DFT results

According to r²SCAN+rVV10, GaMe3 adsorbed on bare Ge(100), with buckled dimers (p(2×2)) (undissociated, 0.78 molecules/nm²) (remark: distant slab atoms move, so it may depend on the cell's size; at best metastable, as a reacted form is lower in r2SCAN+rVV10) has a shortest bond from adsorbate Ga to surface Ge of 2.67 Å and a largest change in Ga-C bond length on adsorption of 0.031 Å.
At the r²SCAN+rVV10 level, GaMe3 adsorbed on bare Si0.5Ge0.5(100), with buckled dimers (p(2×2)) (coverage 0.82 per nm², reacted: split into GaC2H6 (on Ge) and CH3 (on Si), 1 Ga-C bond opened) (remark: one random arrangement of the alloy) shows a shortest bond from adsorbate Ga to surface Ge of 2.42 Å and a shortest bond from adsorbate C to surface Si of 1.88 Å.